## YPt2In [Amm2]
r2SCAN results
σ_abs/V for a small spherical nanoparticle in water at λ = 400–700 nm: 15 μm²/μm³
σ_abs/V for a small spherical nanoparticle in water at λ = 700–1350 nm: 4.1 μm²/μm³

## Ti2Bi3Sb [Fmm2]
r2SCAN results
DOS at the Fermi level: 0.29 per eV per atom

## Cu2V3Sb(PO4)6 [P1]
r2SCAN+U results
DOS at the Fermi level: 0.28 per eV per atom

## Cs3SrCu2(SCN)7 [I-42m]
r2SCAN shifted to the HSE06 gap results
static index of refraction (electronic only): 1.85
electronic dielectric constant: 3.42
real refractive index (589 nm): 1.90
Δn(λ → ∞): 0.158
birefringence at a wavelength of 589 nm: 0.177
ν_d: 24
measured: Cs3SrCu2(SCN)7 (tetragonal): refractive index 1.8525 (single crystal, at 589 nm, in the basal plane)

## SrCuIn5 [P4/mmm]
r2SCAN results
plasma energy ħω_p: 5.93 eV
√⟨v_F²⟩: 8.44 ×10⁵ m/s
product of resistivity and mean free path: 13.0 ×10⁻¹⁶ Ω m²
smallest principal plasma frequency: 5.22 eV
ω_p,max: 6.25 eV
resistivity scaling figure of merit ρλ for the best axis: 12.2 ×10⁻¹⁶ Ω m²

## VCoRuAl [F-43m]
r2SCAN results
maximum integrated spin magnetization within an atomic sphere: 1.34 Bohr magnetons

## BaPm2PdO5 [P4/mbm]
r2SCAN results
effective mass of electrons in the (001) plane: 3.6 m0
effective electron mass in the c direction: 3.0 m0

## KNaCuF6 [P312]
HSE06 results
theoretical VBM–CBM gap: 2.1 eV